| Compound | Space group | System | Functional | Remark | Magnetic moment [μ_B/atom] |
|---|---|---|---|---|---|
| GaCo₃Mg₂ | R3̄m | - | optB88-vdW+SOC | - | 0.60 |
| dibarium ferrite | P4/mmm | spins up-down-up-down | DFT (PBEsol) | - | 0.00 |
| NbCo3Si2 | P4/mmm | - | DFT-LDA | doubtful: the smearing may have much effect on the result | 0.00 |
| Cr₂Te₂BrI | Pmm2 | spins alternating (110) planes | r2SCAN+rVV10 | - | 0.00 |
| SnGd₃C | Pm3̄m | - | hybrid DFT (HSE06) | - | 4.35 |
| Ti₂Pr₂O₅S₂ | I4/mmm | - | DFT (r2SCAN) | - | 0.36 |
| InMnVF6 | P312 | -3.6% uniaxial strain along [11-20] | DFT (r2SCAN) | - | 0.78 |
| Co7Ag | Fmm2 | +1% biaxial strain in the (001) plane | DFT (PBEsol) | - | 1.40 |
| IrFeCaGe₂ | C2 | - | hybrid DFT (HSE06) | - | 0.60 |
| Al₂Cu₆CoRu₃ | Cm | +4.5% uniaxial strain along [010] | hybrid DFT (HSE06) | - | 0.35 |
| Cu₃Pd₂Ni₂Mn | P4mm | - | WC | - | 0.49 |
| manganese(II) hydride | I4/mmm | - | rVV10 | not the ground state | 0.00 |
| HgZn₂Co₃Zr₃ | Amm2 | -1.5% biaxial strain in the (001) plane | HISS | - | 0.41 |
| RhMgCa₂O₆ | R3̄ | on the lattice of Sr2MgRhO6 | DFT (PBEsol) | - | 0.25 |
| Ni₄PtRu₂Mn | P4/mmm | on the lattice of MnFe2PtNi4 | mBEEF | doubtful | 0.13 |
| YTiTa2O8 | P2 | - | DFT (PBEsol) | - | 0.08 |
| GaNiPtRh | F4̄3m | - | DFT (PBEsol) | - | 0.23 |
| C₁₀H₂₄N₂NiO₆ | C2 | at 2 GPa | HISS | - | 0.05 |
| V4S6TeSe | P1 | - | HSE06+D3(BJ) | - | 0.33 |
| SrFe2Se6 | P-31m | - | MS0 | - | 0.48 |
| NiCoY₂ | P4/mmm | - | r2SCAN+SOC | - | 0.18 |
| MnLiAs | P4/nmm | on the lattice of CrMnAs | revTPSS | - | 1.28 |
| MoLi₂K₂O₄ | C2/m | - | hybrid DFT (HSE06) | - | 0.22 |
| Co₅Rh | C2/m | - | DFT (PBEsol) | - | 1.46 |